First-principles data

- K3SbO4 in P-43n: HSE06+BSE binding energy of the lowest direct exciton 1.860 eV, energy of the lowest bright exciton 3.338 eV, refractive index at 589 nm with excitons 1.753
- YGa3 intermetallic in Pm-3m, -1% biaxial strain in the (001) plane: PBEsol density of states within about 0.2 eV of the Fermi level 0.403 states/eV per atom, mean Fermi velocity 7.525 10⁵ m/s, energy relative to the unstrained cell 2.402 meV/atom, mean in-plane stress, positive in tension -1.812 GPa
- La2Zn5In3 intermetallic in P-4m2: PBEsol bulk modulus 71 GPa
- monoclinic AlNbO4, -1.6% uniaxial strain along [010]: PBEsol hole mass (harmonic mean over directions) 2.768 m_e, energy relative to the unstrained cell 2.825 meV/atom, uniaxial stress, positive in tension -4.609 GPa